First-principles data

At the LAK on r2SCAN geometries level, an O atom (bonded to 3 In and 1 Zn; 3.57 Å from the defect) at interstitial H (charge -1; as H on metal; nearest metals In at 1.8 Å, In at 1.9 Å, Zn at 2.8 Å, Ga at 2.9 Å and Zn at 3.2 Å) in a-In–Ga–Zn–O with cation ratio In:Ga:Zn = 5:1:3 (remark: such values missed their lab check; a learned potential made the glass; usually not the lowest form at this charge) shows a ¹⁷O quadrupole coupling C_Q (eQV_zz/h) of 1.26 MHz.

At the HSE06 on r2SCAN geometries level, an O atom (bonded to 4 In; 2.76 Å from the defect) (the higher in coupling of 2 such) at an O vacancy holding one H (charge +1; as H on metal; the missing O was bonded to 4 In; nearest metals In at 2.0 Å, In at 2.2 Å, In at 2.4 Å, In at 2.6 Å and In at 3.3 Å) in amorphous InGaO_x (In/Ga = 3/1) (remark: such values missed their lab check; a learned potential made the glass) shows a ¹⁷O quadrupole coupling C_Q (eQV_zz/h) of 3.77 MHz.

At the HSE06 on r2SCAN geometries level, an O atom (bonded to 1 In and 3 Zn; 3.23 Å from the defect) at an O vacancy with one H 2.3 Å away (charge -1; as H on metal; the missing O was bonded to 1 In and 2 Ga; the metals nearest to the vacant site are Ga at 1.5 Å, Zn at 1.6 Å, Zn at 2.3 Å, Ga at 2.5 Å and Ga at 3.0 Å) in amorphous InGaZnO4 (remark: such values missed their lab check; a learned potential made the glass; metals trap two of the electrons, and in HSE06 such forms are almost never as stable as charge +1) shows a ¹⁷O quadrupole coupling C_Q (eQV_zz/h) of -1.83 MHz.

According to HSE06 on r2SCAN geometries, an O atom (bonded to 2 Ga and 1 Zn; 3.58 Å from the defect) at interstitial H (charge +1; as a hydroxyl; nearest metals Ga at 2.4 Å, Ga at 2.6 Å, Zn at 2.6 Å, Ga at 2.6 Å and Zn at 3.2 Å) in amorphous GaZnO_x (Ga/Zn = 2/1) (remark: such values missed their lab check; a learned potential made the glass) has a ¹⁷O quadrupole coupling C_Q (eQV_zz/h) of 5.28 MHz.